Simulation summary

BaAl2GeS6 (space group P1); r2SCAN meta-GGA; effective mass of electrons: 1.70 m0
Li2Tl2NpSe4 (space group C2/m, no. 12); HSE06 hybrid DFT; calculated min. direct gap: 2.14 eV
MgPt2Zn2Ga2 (space group R-3m); r2SCAN meta-GGA; number of electrons in occupied 4p states per Ga atom: 2.8; centroid of the occupied Ga 4p PDOS (E_F = 0): -3.78 eV
CuAu4Sn (space group Pmmm); r2SCAN meta-GGA; lightness in the CIE L*a*b* color space: 88; a*: 1; b* value: 5; C*_ab: 5
alpha′-gallium(III) sulfide (space group Cc, no. 9); r2SCAN meta-GGA; elastic constant C46: -2.1 GPa
RbGa(SeO4)2 (space group C2/m, no. 12); r2SCAN meta-GGA; energy above hull (E_hull): 0.0 meV/atom; cohesion energy: 3.85 eV per atom; D_calc: 3.99 g/cm3
Ni3Zn2Al2 (space group R-3m, no. 166); r2SCAN meta-GGA; V/N: 12.8 Å3/atom
La2PdRhO6 (space group C2/m, no. 12); r2SCAN meta-GGA; number of electrons in occupied 5d states per La atom: 1.1; occupied La 5d band centre relative to the VBM: -3.33 eV; number of electrons in occupied 4f states per La atom: 0.2; occupied La 4f band centre relative to the VBM: -2.44 eV; number of electrons in occupied 4d states per Pd atom: 8.5; occupied Pd 4d band centre relative to the VBM: -2.46 eV
Ba6Sc2Al4O15 (space group P2/c, no. 13); r2SCAN meta-GGA; d_NN(Al–O): 1.72 Å; d_NN(Sc–O): 2.09 Å; d_NN(Ba–O): 2.50 Å
Y2MgCoO6 (space group P21/c, no. 14); r2SCAN+U; ΔE_f: -2.90 eV per atom
Ti5Ta5Ge6 (space group Amm2, no. 38); r2SCAN meta-GGA; interband ε_2 at 3 eV: 15; interband ε_2 at 5 eV: 11
CsLa2AgSe4 (space group Cmcm, no. 63); r2SCAN+rVV10; principal EFG component V_zz at the Cs site: -1.98 ×10²¹ V/m²; η of the EFG at Cs: 0.01; size of the Cs NMR quadrupolar coupling C_Q: 0.164 MHz; highest nuclear quadrupole resonance frequency of cesium: 0.035 MHz; principal EFG component V_zz at the Ag site: -3.73 ×10²¹ V/m²; η of the EFG at Ag: 0.32
CoRh3 (space group P63/mmc, no. 194); r2SCAN meta-GGA; Re(ε) at 633 nm: -24; dielectric loss factor ε″ at 633 nm wavelength: 37
Sr3Ni4Ga2 (space group C2/m); r2SCAN meta-GGA; number of electrons in occupied 3d states per Ni atom: 9.0; centroid of the occupied Ni 3d PDOS (E_F = 0): -1.60 eV; number of electrons in occupied 4s states per Ga atom: 1.5; centroid of the occupied Ga 4s PDOS (E_F = 0): -6.73 eV; number of electrons in occupied 4p states per Ga atom: 2.9; centroid of the occupied Ga 4p PDOS (E_F = 0): -2.58 eV
KHg2PdBr8 (space group P-1, no. 2); r2SCAN+rVV10; energy above hull (E_hull): 47 meV/atom; cohesion energy: 2.25 eV per atom; D_calc: 5.51 g/cm3; E_form (SOC): -0.687 eV per atom
Ca4Ag3F12 (space group Im-3, no. 204); r2SCAN meta-GGA; principal EFG component V_zz at the Ag site: 6.19 ×10²¹ V/m²; η of the EFG at Ag: 0.29; principal EFG component V_zz at the Ca site: 1.57 ×10²¹ V/m²; η of the EFG at Ca: 0.00; size of the Ca NMR quadrupolar coupling C_Q: 1.55 MHz; highest nuclear quadrupole resonance frequency of calcium: 0.332 MHz